Compound; Symmetry; Functional; Remark; Result
Rh5In4Sn; P4/mmm; r2SCAN meta-GGA; -; "ε_1 at 633 nm 1.9; ε_2 at 633 nm 14"
Ca2NiSn2; C2/m, #12; r2SCAN meta-GGA; metallic, and in good metals electrons carry most of the heat; "ratio of bulk modulus to shear modulus 1.79; longitudinal elastic wave velocity (v_l) 4.39 km/s; transverse wave speed c_T 2.48 km/s; average sound velocity 2.76 km/s; T_Debye 283 K; κ_min 0.62 W/mK"